Calculated properties

| formula | space group | system | method | remark | result |
|---|---|---|---|---|---|
| tetragonal ScZrTiAl | P4/nmm, No. 129 | - | WC | doubtful: it includes the strain energy of another functional's geometry | formation energy -0.2 eV per atom |
| CaH2O2 | P21/c | - | LDA | - | calculated widest gap near the Fermi level 4.270 eV; calculated gap between filled and empty levels 4.270 eV |
| tetragonal ScMn4P2 | P42/mnm, No. 136 | - | PBEsol | - | formation energy -0.8 eV per atom |
| trigonal Ba2PdSn6 | P-3m1, No. 164 | (10-10) surface plane, 5.9 Å film | r2SCAN | - | work function 3.2 eV |
| trigonal La3BiSe2 | P-3m1, No. 164 | substitutional Te impurity at the Se site, 1 in 8 | WC | doubtful: it includes the strain energy of another functional's geometry | substitution energy 1.0 eV |
| monoclinic FeNb2O6 | C2/m, No. 12 | - | SevenNet-0 (machine-learned potential) | without LO-TO splitting | highest zone-center phonon 835 cm⁻¹ |
| hexagonal SnZnTe2 | P63mc, No. 186 | - | r2SCAN | - | calculated band gap 0.3 eV |
| alpha-GaBr2 | - | (001) surface plane, 15.0 Å film | PBEsol | - | electron affinity 3.9 eV |
| Sn2BiSbSeS4 | Cm | - | PBEsol | - | volume 26 Å³ per atom |
| VPd3 | Pm-3m | - | r2SCAN | - | lattice constant a 3.877 Å |
| Ba2SiO4 | P21/m | - | AM05 | - | calculated widest gap near the Fermi level 4.559 eV; calculated gap between filled and empty levels 4.559 eV |
| monoclinic Cu9Sn2Sb | C2/m, No. 12 | substitutional Zn impurity at the Cu site (site 1 of 4), 1 in 36 | PBEsol | - | substitution energy 0.2 eV |
| rock-salt InAs | Fm-3m | Mn substituting for In, 1 in 16 | r2SCAN | - | density of states within about 0.4 eV of the Fermi level 0.479 states/eV per atom; spin polarisation near the Fermi level 5.49 %; largest spin moment on one atom 3.825 μB |
| Ru2IrCo4 | R3m | (11-20) surface, 6.5 Å film | PBEsol | - | work function 4.6 eV |
| tetragonal Bi2VSbO8 | I-4, No. 82 | - | HSEsol+SOC | - | calculated band gap 3.2 eV |
| orthorhombic Ti6TaCo5 | Immm, No. 71 | (001) surface plane, 12.6 Å film | PET-OMat-S (machine-learned potential) | - | surface energy 1.8 J/m² |